crystal; system; method; remark; ΔE_TS (vs. separated reactants) [eV]; shift of the transition-state energy by the inhibitor, inhibited less uninhibited surface, each at its best site [eV]; reaction energy with the products still adsorbed, referenced to the separated reactants [eV]
amorphous HfO2 with 6.7 OH per nm²; "reaction HfCl4 → HfCl3* + Cl* at a full inhibitor layer of methanethiol (bound by MeSH + OH* → CH3S* + H2O; 3.3 per nm²), less one molecule per cell,, 1.19 nm² cell"; ωB97M-V//r2SCAN+rVV10; "not checked against measurements; one patch of a glass that a learned potential made"; -1.18; 1.36; -1.86